- aqueous-phase conversion of [Fe(H2O)6]³⁺ to [Fe(C4H5NO4)(H2O)3]⁺ by uptake of C4H5NO4²⁻ and loss of 3 H2O, ligand, in any protonation state: L-aspartate: ωB97M-V/C-PCM//B3LYP-D4 with no outer waters (remark: the same calculation in ωB97M-V/SMD missed its lab check) log stability constant (log₁₀ K) at 25 °C 49.6